Calculated properties

BaLaAl2Ge2 (space group P-3m1, trigonal), (11-20) slab, 8.6 Å thick layer
functional: r²SCAN
electronic density of states near the Fermi level (within about 0.2 eV): 0.430 states/eV per atom

In2Al (space group Fddd), (010) surface, 9.7 Å film
functional: vdW-DF
remark: doubtful
electronic density of states near the Fermi level (within about 0.2 eV): 0.410 states/eV per atom

Ti4Ag3 (space group I4/mmm, tetragonal), (110) slab, 8.1 Å thick layer
functional: r2SCAN+rVV10
electronic density of states near the Fermi level (within about 0.2 eV): 1.250 states/eV per atom

Ag3O4, (010) film, about 9 Å thick, with S for the outermost O
functional: DFT-LDA
electronic density of states near the Fermi level (within about 0.2 eV): 0.436 states/eV per atom